Calculated properties

Q: What does optB88-vdW//rev-vdW-DF2 give for atomic oxygen adsorbed as a layer on Cu(111) (0.9 nm² cell) (remark: the surface itself rearranges; may be far too high, as forms that rebuild the surface were set aside)?
A: The E_f per adsorbate at 12.2 nm⁻² (average, referenced to O2(g)) is -1.11 eV.

Task: estimate the r²SCAN+rVV10//rev-vdW-DF2 result for the Si-terminated ZrSi2(021) surface with an adsorbed OH layer (lattice constants c < a < b) (0.92 nm² cell) (remark: not checked against measurements; the surface itself rearranges; at best metastable in rev-vdW-DF2).
Answer: integral formation energy per adsorbate at 13.1 nm⁻², H2O(g)/H2(g) references -1.29 eV

Q: What does optB88-vdW//rev-vdW-DF2 give for an adlayer of WCp on Si-terminated tetragonal WSi2(112) (1.66 nm² cell) (remark: not checked against measurements)?
A: The ΔEf per adsorbate at 4.2 nm^-2 vs. W(s), CH4(g), H2(g), mean is 4.77 eV.

Task: estimate the RPBE//rev-vdW-DF2 result for the NH2 overlayer on C54 TiSi2(131) (mixed Si/Ti termination, a < b < c) (1.11 nm² cell) (remark: not checked against measurements).
Answer: integral formation energy per adsorbate at 0.9 nm⁻², NH3(g)/H2(g) references -0.63 eV, integral formation energy per adsorbate at 3.6 nm⁻², NH3(g)/H2(g) references -0.49 eV, integral formation energy per adsorbate at 5.4 nm⁻², NH3(g)/H2(g) references -0.42 eV, integral formation energy per adsorbate at 7.2 nm⁻², NH3(g)/H2(g) references -0.29 eV, integral formation energy per adsorbate at 9.0 nm⁻², NH3(g)/H2(g) references -0.21 eV and integral formation energy per adsorbate at 10.9 nm⁻², NH3(g)/H2(g) references -0.04 eV

Task: estimate the rev-vdW-DF2 result for adsorbed layer of Cl atoms on Co/Si-terminated CoSi2(110) (1.21 nm² cell) (remark: not checked against measurements).
Answer: E_f per adsorbate at 10.7 nm⁻² (average, referenced to Cl2(g)) -1.68 eV and E_f per adsorbate at 13.2 nm⁻² (average, referenced to Cl2(g)) -1.27 eV

Task: estimate the r²SCAN+rVV10//rev-vdW-DF2 result for an adlayer of atomic N on Rh(211) (1.07 nm² cell) (remark: the slab's lower magnetic state isn't used).
Answer: E_f per adsorbate at 0.9 nm⁻² (average, referenced to N2(g)) -0.79 eV, E_f per adsorbate at 3.7 nm⁻² (average, referenced to N2(g)) -0.57 eV, E_f per adsorbate at 5.6 nm⁻² (average, referenced to N2(g)) -0.42 eV and E_f per adsorbate at 7.5 nm⁻² (average, referenced to N2(g)) -0.26 eV

Q: What does optB88-vdW//rev-vdW-DF2 give for atomic fluorine adsorbed as a layer on Co(0001) (0.85 nm² cell) (remark: not checked against measurements)?
A: The E_f per adsorbate at 1.2 nm⁻² (average, referenced to F2(g)) is -3.22 eV, the E_f per adsorbate at 4.7 nm⁻² (average, referenced to F2(g)) is -3.25 eV, the E_f per adsorbate at 7.1 nm⁻² (average, referenced to F2(g)) is -3.23 eV, the E_f per adsorbate at 9.4 nm⁻² (average, referenced to F2(g)) is -3.18 eV, the E_f per adsorbate at 11.8 nm⁻² (average, referenced to F2(g)) is -3.10 eV and the E_f per adsorbate at 14.1 nm⁻² (average, referenced to F2(g)) is -3.01 eV.

Q: What does optB88-vdW//rev-vdW-DF2 give for SiF/Mo5Si3(110) adlayer system with Si termination (1.01 nm² cell) (remark: not checked against measurements)?
A: The mean formation energy per adsorbate at 1.0 per nm², referenced to HF(g), SiH4(g) and H2(g) is -1.63 eV, the mean formation energy per adsorbate at 4.0 per nm², referenced to HF(g), SiH4(g) and H2(g) is -1.56 eV, the mean formation energy per adsorbate at 8.0 per nm², referenced to HF(g), SiH4(g) and H2(g) is -1.46 eV, the mean formation energy per adsorbate at 9.9 per nm², referenced to HF(g), SiH4(g) and H2(g) is -1.36 eV and the mean formation energy per adsorbate at 11.9 per nm², referenced to HF(g), SiH4(g) and H2(g) is -1.17 eV.

Task: estimate the optB88-vdW//rev-vdW-DF2 result for a Cp overlayer on the mixed Al/Co-terminated (110) face of CoAl (0.91 nm² cell) (remark: not checked against measurements).
Answer: integral formation energy per adsorbate at 1.1 nm⁻², CH4(g)/H2(g) references 4.77 eV, integral formation energy per adsorbate at 2.2 nm⁻², CH4(g)/H2(g) references 4.73 eV, integral formation energy per adsorbate at 3.3 nm⁻², CH4(g)/H2(g) references 5.03 eV and integral formation energy per adsorbate at 4.4 nm⁻², CH4(g)/H2(g) references 5.13 eV

Task: estimate the optB88-vdW//rev-vdW-DF2 result for an adlayer of atomic O on Hf/N-terminated HfN(100) (1.03 nm² cell) (remark: not checked against measurements; the surface itself rearranges; the program warned about an electronic state).
Answer: E_f per adsorbate at 3.9 nm⁻² (average, referenced to O2(g)) -3.98 eV

Q: What does RPBE//rev-vdW-DF2 give for an adsorption layer of CN on the (10-11) facet of hexagonal MoSi2 with silicon termination (1.07 nm² cell) (remark: not checked against measurements; the surface itself rearranges; at best metastable in rev-vdW-DF2; lies above a mixture of thinner and denser layers in rev-vdW-DF2; may be far too high, as forms that rebuild the surface were set aside)?
A: The mean formation energy per adsorbate at 9.4 per nm², referenced to CH4(g), NH3(g) and H2(g) is 3.12 eV and the mean formation energy per adsorbate at 11.2 per nm², referenced to CH4(g), NH3(g) and H2(g) is 3.22 eV.

Q: What does RPBE//rev-vdW-DF2 give for CoSi(100) slab with Co/Si termination and a CHC adsorbate layer (1.17 nm² cell) (remark: not checked against measurements; the surface itself rearranges)?
A: The integral formation energy per adsorbate at 6.0 nm⁻², CH4(g)/H2(g) references is 3.93 eV, the integral formation energy per adsorbate at 6.8 nm⁻², CH4(g)/H2(g) references is 4.03 eV, the integral formation energy per adsorbate at 7.7 nm⁻², CH4(g)/H2(g) references is 4.18 eV, the integral formation energy per adsorbate at 9.4 nm⁻², CH4(g)/H2(g) references is 4.41 eV and the integral formation energy per adsorbate at 10.2 nm⁻², CH4(g)/H2(g) references is 4.47 eV.